crystal  symmetry  case  theory  result
tetragonal PdNiFe2N  P4/mmm, No. 123  (110) face, outermost layer half a plane of Fe, subsurface NiPdN  DFT (r2SCAN)  m_loc of the uppermost Fe sites 2.88 μ_B; m_loc of the uppermost Ni sites 0.36 μ_B; m_loc of the uppermost Pd sites 0.44 μ_B
tetragonal GeV4S8  I-4m2, No. 119  (110) face, outermost layer 2 S, subsurface 2 S and 2 V  DFT (r2SCAN)  m_loc of the uppermost V sites 1.31 μ_B
triclinic CuSeO3  P-1, No. 2  (001) face, outermost layer half a plane of Cu, subsurface SeO  DFT (r2SCAN)  m_loc of the uppermost Cu sites 0.62 μ_B
triclinic SrCaNiP2O8  P-1, No. 2  (001) face, outermost layer Ni, subsurface O  r²SCAN+U  m_loc of the uppermost Ni sites 1.66 μ_B
La2MgRuO6  R-3  (10-14) surface, ending in 2 O over La2MgRuO2  DFT (r2SCAN)  m_loc of the uppermost Ru sites 1.00 μ_B
triclinic NbGd3O7  P-1, No. 2  (102) face, outermost layer O, subsurface O and O  DFT (r2SCAN)  m_loc of the uppermost Gd sites 6.82 μ_B
FeB-type CuEu  -  (100) face, outermost layer Eu, subsurface Cu  DFT (r2SCAN)  m_loc of the uppermost Eu sites 6.98 μ_B
Ba2Gd(BO3)2Cl  P21/m  (101) surface, ending in Cl over 2 O  DFT (r2SCAN)  m_loc of the uppermost Gd sites 6.81 μ_B
monoclinic TaMnLaSrO6  Pc, No. 7  (010) face, outermost layer O, subsurface O and SrO  r²SCAN+U  m_loc of the uppermost Mn sites 4.01 μ_B
monoclinic RuFeO4  P21/c, No. 14  (10-1) face, outermost layer 2 O, subsurface FeRu  DFT (r2SCAN)  m_loc of the uppermost Fe sites 3.55 μ_B; m_loc of the uppermost Ru sites 1.19 μ_B
triclinic Y2CoS2O14Te2  P-1, No. 2  (010) face, outermost layer O, subsurface O and OTe  r²SCAN+U  m_loc of the uppermost Co sites 2.61 μ_B
monoclinic VLiRb2Cl6  C2/m, No. 12  (31-1) face, outermost layer 2 Cl, subsurface Rb2LiVCl2  r²SCAN+U  m_loc of the uppermost V sites 1.73 μ_B
orthorhombic AlGaFe  Pmmm, No. 47  (001) face, outermost layer half a plane of Al, subsurface FeGa  DFT (r2SCAN)  m_loc of the uppermost Fe sites 2.28 μ_B
UMn2Ge2  I4/mmm  (001) surface, ending in half a plane of U over Ge  DFT (r2SCAN)  m_loc of the uppermost U sites 2.57 μ_B
Rb4CuSi2O7  P-1  (1-21) surface, ending in O (out of SiO) over Si (out of SiO) and RbO  DFT (r2SCAN)  m_loc of the uppermost Cu sites 0.60 μ_B
triclinic C28H26Mn2N4O10  P-1, No. 2  (011) face, outermost layer H (out of CH), subsurface 2 H (out of C3H3O), 2 H, half a plane of C, C3HO (out of C3H3O), H, C (out of CH) and CHNO  r²SCAN+rVV10  m_loc of the uppermost Mn sites 4.12 μ_B